amorphous InGaZnO4 (cooled at 3 K/ps), In atom (neighbours O at 2.04, 2.11, 2.13, 2.15 and 2.18 Å; nearest metal Zn at 2.91 Å; 3.06 Å from the defect) at interstitial H (charge 0; as H on metal; nearest metals Zn at 1.7 Å, Zn at 1.7 Å, Ga at 2.8 Å, In at 3.1 Å and In at 3.2 Å)
functional: LAK on r2SCAN geometries
remark: a learned potential made the glass; the structure isn't a minimum in HSE06; the isotropic part lacks core polarization; this form is never the stable one in HSE06
isotropic part of the ¹¹⁵In hyperfine tensor: -54.3 MHz
smallest-magnitude principal value of the ¹¹⁵In hyperfine tensor: -52.9 MHz
intermediate-magnitude principal value of the ¹¹⁵In hyperfine tensor: -53.7 MHz
largest-magnitude eigenvalue of the In-115 hyperfine matrix: -56.3 MHz